HSE06 hybrid DFT run on NiSnO2 in P6_3/mmc, #194 (remark: not the ground state) finished: density of states within about 0.2 eV of the Fermi level = 0.041 states/eV per atom, spin polarisation near the Fermi level = 70.57 %, shear modulus (Hill average) = 71.51 GPa, Young's modulus (Hill average) = 184.6 GPa, elastic constant C11 = 209.5 GPa, elastic constant C12 = 85.69 GPa
vdW-DF3-opt1 run on Ti2Se in P63/mmc finished: density of states within about 0.2 eV of the Fermi level = 0.622 states/eV per atom
r2SCAN meta-GGA run on ordered La3As1.5P0.5 in Cm, #8, under uniaxial strain of +1% in the [100] direction finished: density of states within about 0.2 eV of the Fermi level = 0.740 states/eV per atom
HSE06 hybrid DFT run on In5P2AsN2 in R3m, #160 finished: density of states within about 0.2 eV of the Fermi level = 0.060 states/eV per atom